{"compound": "one Hf atom on free-standing monolayer 1T-TiS2 with one S vacancy in the upper face", "method": "rev-vdW-DF2 on r2SCAN+rVV10 geometries", "remark": "not checked against measurements; the atom pulls one of the sheet's from its place", "barrier to pass through the sheet from its deepest site [eV]": 1.12}
{"compound": "HfZrO₄ (hafnium zirconate)", "space_group": "Pc, #7", "system": "F incorporated on the O sublattice complexed with Sr incorporated on the Hf sublattice (FO–SrHf), polar orthorhombic polymorph, (001) planes occupied alternately by hafnium and zirconium, defect of net charge -1 at the oxygen position 2.04 to 2.13 Å from 2 Hf and 2.17 Å from 1 Zr", "method": "DFT (r2SCAN)", "Bader charge of Zr (one atom 3.4 Å from the defect's centre) [e]": 2.65, "Bader charge of O (mean over 2 atoms 3.5 Å from the defect's centre) [e]": -1.33, "Bader charge of Hf (one atom 3.6 Å from the defect's centre) [e]": 2.63}
{"compound": "amorphous Ga-Zn oxide (Ga:Zn = 1:2)", "system": "O atom (bonded to 4 Zn; 3.22 Å from the defect) at an O vacancy holding one H (charge +1; as H on metal; the missing O was bonded to 1 Ga and 3 Zn; nearest metals Zn at 1.8 Å, Zn at 1.9 Å, Zn at 2.8 Å, Ga at 3.0 Å and Zn at 3.2 Å)", "method": "LAK on r2SCAN geometries", "remark": "such values missed their lab check; a learned potential made the glass; includes a lasting rearrangement of the glass", "quadrupole coupling C_Q of ¹⁷O [MHz]": 2.51}
{"compound": "polar o-phase (Pca21) ZrO₂ containing uncompensated O vacancies at a site concentration of 3.12%", "system": "(001) thin film, ε_biaxial = +2%, Zr₃₂O₆₂ supercell, coherent switching via Pbcm with oxygen passing through the cation layers", "method": "DFT (r2SCAN)", "remark": "the same calculation in r2SCAN+rVV10 missed its lab check; real films switch at far lower fields", "intrinsic coercive field from the path's steepest slope (forward) [MV/cm]": 12.8, "intrinsic coercive field from the path's steepest slope (backward) [MV/cm]": 12.7}
{"compound": "aqueous cleavage of the Si-Si bond of SiH(OSiH3)2-SiH3 (a cluster model of silicon's native oxide) by acid hydrolysis with H3O⁺", "system": "3 additional explicit waters, etchant concentration 1 mol/L, direct mechanism with no adduct formation, alternative to the lowest-energy path located", "method": "PBE0-D3(BJ)/SMD//B3LYP-D4", "remark": "this method missed its lab check; probably too high, as the hydronium must stay beside the bond", "Gibbs energy barrier at 25 °C (largest rise from the reactants or any minimum reached first) [kJ/mol]": 158.3}
{"compound": "gaseous MoBr(CO)4", "system": "name: bromotetracarbonylmolybdenum", "method": "binary-encounter-Bethe (BEB) theory on G0W0 levels//ωB97X-D3(BJ)", "remark": "not checked against measurements", "total electron-impact ionization cross section at 70 eV [Å²]": 21.6, "total electron-impact ionization cross section at 100 eV [Å²]": 21.4, "total electron-impact ionization cross section at 200 eV [Å²]": 17.5, "total electron-impact ionization cross section at 500 eV [Å²]": 10.5, "total electron-impact ionization cross section at 1000 eV [Å²]": 6.46}
{"compound": "Mo(110)-(2×1)-O (θ = 1/2, 3-fold hollow sites)", "system": "C atom (bonded to 3 H and C; one of 2 alike) of intact adsorbed iPrOH, surface coverage 0.89 nm⁻²", "method": "r2SCAN ΔSCF on r2SCAN+rVV10 geometries", "remark": "not checked against measurements", "initial-state part of the C 1s shift (relative to C bonded to 3 H and C in gaseous iPrOH, a mean over 2 such atoms, after adding the adsorbate-free surface's work function) [eV]": 1.42}
{"compound": "In-Ga-Zn oxide (amorphous, 1:1:4 metal atomic ratio)", "system": "O atom (bonded to 1 Ga and 2 Zn; 3.66 Å from the defect) at interstitial H (charge -1; as a hydroxyl; nearest metals Zn at 2.5 Å, Zn at 2.5 Å, In at 2.7 Å, Zn at 2.7 Å and Zn at 2.8 Å)", "method": "HSE06 on r2SCAN geometries", "remark": "such values missed their lab check; a learned potential made the glass; metals trap two of the electrons, and in HSE06 such forms are almost never as stable as charge +1; includes a lasting rearrangement of the glass", "quadrupole coupling C_Q of ¹⁷O [MHz]": 4.04}
{"compound": "reaction TiCpCl3* → Ti(cyclo[CCHCHCHCH])Cl3* + H* on Al-terminated Al3Ti(110) precovered with 5.0 C2H5 per nm²", "system": "1.4 nm² surface supercell", "method": "RPBE//rev-vdW-DF2", "remark": "the layer rearranges into a higher form than its reference, and a lower one may exist; the reactant is unbound in this method, so this means little", "activation barrier from the adsorbed reactant [eV]": 4.01}
{"compound": "C (carbon)", "space_group": "Fd-3m, #227", "system": "substitutional Hf (HfC), charge +1, spin 1/2, about Cs symmetry, nucleus: C with 4 C at 1.51 to 1.55 Å, 2.22 Å from the atom with the most spin, mean of 2 alike", "method": "hybrid DFT (HSE06)", "principal ¹³C hyperfine value (smallest in size) [MHz]": 21.8, "principal ¹³C hyperfine value (middle in size) [MHz]": 21.9, "principal ¹³C hyperfine value (largest in size) [MHz]": 36.0, "core-polarization part of the isotropic ¹³C hyperfine coupling [MHz]": -4.39}
{"compound": "Ru(CO)4 adsorbed on Ru/Si-terminated CsCl-type RuSi(110) precovered with 3.1 N(CH3)2 per nm²", "system": "0.97 nm² surface supercell", "method": "rev-vdW-DF2", "remark": "the surface itself rearranges", "net Bader charge on the adsorbate [e]": -0.78, "work function change on adsorption [eV]": 1.14, "highest harmonic wavenumber of the adsorbate [cm-1]": 1975}
{"compound": "monolayer SnSSe on monolayer SnS₂, S-Sn-Se from the bottom, in AbC CbA stacking", "system": "stacking order: bottom → top, anions: uppercase, in-plane lattices: strained to match", "method": "DFT-LDA", "remark": "not checked against measurements", "energy relative to AbC AcB stacking [meV per unit cell]": 81.89, "interlayer spacing between the facing atomic planes [Å]": 3.659, "electrostatic potential step (vacuum above minus below) [mV]": 287.9}
{"compound": "amorphous In-Ga-Zn oxide (In:Ga:Zn = 1:1:2)", "system": "H atom (of a hydroxyl; nearest O at 0.967 and 2.50 Å; its O has Zn at 1.99 Å (which has 4 O), In at 2.27 Å (6 O), In at 2.36 Å (6 O)) at interstitial H (charge +1; as a hydroxyl; nearest metals Zn at 2.4 Å, In at 2.6 Å, In at 2.7 Å, Zn at 2.9 Å and Zn at 3.0 Å)", "method": "HSE06 on r2SCAN geometries", "remark": "such values missed their lab check, which had only other elements; a learned potential made the glass", "quadrupole coupling C_Q of ²H [MHz]": 0.302, "field-gradient asymmetry η": 0.01}
{"compound": "CoH(PF₃)₄* → CoH(PF₃)₃* + PF₃* on the (100) face of CoSi, Co/Si-terminated, with 2.6 PF₃ nm⁻² preadsorbed", "system": "1.56 nm² surface supercell", "method": "RPBE//rev-vdW-DF2", "remark": "an earlier saddle may be higher; the reactant is unbound in this method, so this means little", "activation barrier from the adsorbed reactant [eV]": 0.76}
{"compound": "RhCl(PF₃)₂* → Rh(PF₃)₂* + Cl* on Rh(100)", "method": "rev-vdW-DF2", "remark": "it probably has a faster way to split", "Rh-Cl distance in the transition state (breaking bond) [Å]": 3.23, "magnitude of the transition state's imaginary frequency (rigid slab) [cm-1]": 35, "net Bader charge on the adsorbate in the transition state [e]": -0.46, "zero-point correction to the forward barrier [eV]": -0.01}
{"compound": "Ti₅Si₃ (pentatitanium trisilicide)", "space_group": "P6₃/mcm, #193", "system": "Ca diffusion by exchange with a vacancy, substituting for Ti, as a complex with a vacant Ti site", "method": "RPBE on r2SCAN geometries", "remark": "not checked against measurements", "solute-vacancy binding energy (positive if they attract) [eV]": 0.12}
{"compound": "GaN (gallium mononitride)", "system": "F incorporated on the N sublattice complexed with Sc incorporated on the Ga sublattice (FN–ScGa), charge 0, atom: N with 3 Ga at 1.91 to 1.95 Å and 1 Sc at 2.09 Å, 2.1 Å from the defect", "method": "DFT (r2SCAN)", "Bader charge of N (ground state) [e]": -1.64, "change in the Bader charge of N (from the perfect crystal) [e]": -0.03}
{"compound": "amorphous ternary oxide containing indium and gallium in a mole ratio of 2 to 1", "system": "O atom (bonded to 1 In and 2 Ga at 1.88 to 2.12 Å), quenched sample no. 7, free of defects", "method": "HSE06 on r2SCAN geometries", "remark": "such values missed their lab check; a learned potential made the glass", "quadrupole coupling C_Q of ¹⁷O [MHz]": 3.96}
{"compound": "GaAs (gallium monoarsenide)", "system": "Mo incorporated on the Ga sublattice (MoGa), N↑ − N↓ equivalent to 2 μB at q = +1 and 1 μB at q = 0", "method": "DD-r2SCAN", "remark": "the spin is unsure", "mass-weighted displacement ΔQ between the charge states (+1/0) [amu^½ Å]": 1.10, "largest displacement of an atom between the charge states (+1/0) [Å]": 0.04}
{"compound": "Re_4 cluster on the clean TaC(100) surface", "system": "minimum-energy configuration found, non-reacted with the surface", "method": "r2SCAN+rVV10", "remark": "this method missed its lab check", "binding energy per atom against isolated adatoms (positive if bound) [eV]": 1.86, "energy to detach one atom as an isolated adatom [eV]": 3.37, "energy per atom relative to the bulk metal [eV]": 1.78, "binding energy per atom against free atoms (positive if bound) [eV]": 6.18, "energy to split into adsorbed clusters of 2 and 2 atoms [eV]": 3.41}
{"compound": "Au substituting for Cu at the Σ5 (210)[001] symmetric tilt grain boundary in fcc Cu", "system": "one Au atom per 0.14 nm² of boundary, pulled along its normal at 0 K with the lateral lattice held, 30-site bicrystal 3.6 Å across at its narrowest with boundaries 12 Å apart", "method": "RPBE", "remark": "not checked against measurements; too small to tell from the scatter between runs", "change in the ideal tensile strength from the clean boundary's [%]": -1.4}
{"compound": "aqueous cleavage of the Si-O bond of Si(CF₃)(OH)₂-OSiH₃ (a cluster model of a low-k film or a silane's monolayer) by acid hydrolysis with H₃O⁺", "system": "associative pathway, 3 additional explicit waters, etchant concentration 1 mol/L", "method": "PBE0-D3(BJ)/SMD//B3LYP-D4", "remark": "this method missed its lab check; probably too high, as the hydronium must stay beside the bond", "Gibbs energy of the reactant complex relative to the separated reactants (25 °C) [kJ/mol]": 29.8, "Gibbs energy of the first transition state relative to the separated reactants (Si-O forms, 25 °C) [kJ/mol]": 60.5, "Gibbs energy of the first intermediate relative to the separated reactants (adduct, 25 °C) [kJ/mol]": 55.5, "Gibbs energy of the second transition state relative to the separated reactants (H transfer, 25 °C) [kJ/mol]": 76.9, "Gibbs energy of the second intermediate relative to the separated reactants (adduct, 25 °C) [kJ/mol]": 80.6, "Gibbs energy of the third transition state relative to the separated reactants (Si-O breaks and H transfer, 25 °C) [kJ/mol]": 85.8}
{"compound": "bixbyite In2O3", "space_group": "Ia-3", "system": "interstitial Ni, charge +4", "method": "DFT (PBEsol)", "on-site force constant of Ni (softest direction) [eV/Å²]": 28.4, "on-site force constant of Ni (intermediate direction) [eV/Å²]": 31.4, "on-site force constant of Ni (stiffest direction) [eV/Å²]": 31.4}
{"compound": "Ga vacancy near the SiO₂/GaN interface, polar faces", "system": "GaN (0001) Ga-face against SiO₂, interface 1, 5.9 Å into GaN, site bonded to 4 N", "method": "hybrid DFT (HSE06)", "remark": "one site in one model; the defect moves or rebonds away from this site; this method missed its lab check", "isotropic N-14 hyperfine coupling of the atom with the most spin (charge state +4) [MHz]": 33.6}